First-principles data

We ran HSE12s on a neutral oxygen vacancy defect (site 4 of 4) in α-NbO2 (I41/a) (cell size N_atoms = 48) and found that its calculated maximum bandgap in the neighbourhood of the Fermi energy is 0.911 eV and its calculated energy of the lowest unoccupied state relative to the highest occupied state is 0.911 eV. Experimentally, undoped NbO2 (I41/a) has a band gap of 0.88 eV.

We ran optPBE-vdW on the neutral hydrogen interstitial in Sr8ZnBi5 (I-4) (cell size N_atoms = 28) and found that its average DOS within approximately ±0.4 eV of the Fermi level is 0.332 states/eV per atom.

When Ir substituting for Cu (site 2 of 2) in Cu2ZnGeTe4 (I-4) (1 in 8) is calculated with r2SCAN+D3(BJ) (remark: doubtful), the ΔE_sub is 1.60 eV.

When a (100) slab of CaMgGe (Pnma) (7.4 Å slab) is calculated with r2SCAN+rVV10, the surface energy is 1.01 J/m².